formula; symmetry; system; functional; remark; WF [eV]
tetragonal Hf₂Ru(110) surface; P4/mmm; film thickness 9.1 Å; HISS; -; 4.18
Pt3AgCu8; -; (001) film, about 13 Å thick ({111} on the underlying cubic axes), with Co for the outermost Cu; r2SCAN; doubtful: the cells may differ in a second way, such as a distortion that only some of them made, so their differences needn't come from the stated change; 5.02